| crystal | system | functional | remark | initial-state Ga 1s binding-energy shift (relative to its element's mean in the defect-free film) [eV] | initial-state Ga 1s binding-energy shift (relative to the same atom without the defect) [eV] |
|---|---|---|---|---|---|
| amorphous Ga-Zn oxide (Ga:Zn = 1:1) | Ga atom (bonded to 4 O; 2.82 Å from the defect) at an O vacancy holding one H (charge +1; as H on metal; the missing O was bonded to 3 Ga; nearest metals Ga at 1.9 Å, Ga at 2.4 Å, Ga at 2.8 Å, Zn at 2.9 Å and Zn at 3.4 Å) | r²SCAN | not checked against measurements; a learned potential made the glass; without the cell's charged background, about 0.2 eV higher per unit of positive charge; with the core hole its sign may differ | 0.12 | -0.07 |
| amorphous GaZnO_x (Ga/Zn = 5/1) | Ga atom (bonded to 4 O; 3.81 Å from the defect) at an O vacancy with two H 2.7 and 4.2 Å away (charge +2; as one H on metal and a hydroxyl; the missing O was bonded to 3 Ga; the metals nearest to the vacant site are Ga at 2.0 Å, Ga at 2.1 Å, Ga at 2.4 Å, Ga at 2.8 Å and Ga at 3.4 Å) | r²SCAN | not checked against measurements; a learned potential made the glass; without the cell's charged background, about 0.2 eV higher per unit of positive charge; with the core hole its sign may differ | -0.20 | -0.17 |
| amorphous In-Ga-Zn-O (In:Ga:Zn = 2:3:1) | Ga atom (bonded to 4 O; 3.82 Å from the defect) at an O vacancy holding one H (charge +1; as H on metal; the missing O was bonded to 1 In and 2 Ga; nearest metals Ga at 1.8 Å, In at 1.9 Å, Ga at 2.8 Å, Ga at 3.3 Å and Ga at 3.4 Å) | r²SCAN | not checked against measurements; a learned potential made the glass; without the cell's charged background, about 0.2 eV higher per unit of positive charge; with the core hole its sign may differ | -0.39 | 0.00 |
| a-Ga2O3 | Ga atom (bonded to 4 O; 3.04 Å from the defect) at interstitial H (charge -1; as H on metal; nearest metals Ga at 1.5 Å, Ga at 2.5 Å, Ga at 2.8 Å, Ga at 3.0 Å and Ga at 3.2 Å) | r²SCAN | not checked against measurements; a learned potential made the glass; usually not the lowest form at this charge; includes a lasting rearrangement of the glass; without the cell's charged background, about 0.2 eV higher per unit of positive charge; with the core hole its sign may differ | 0.26 | 0.13 |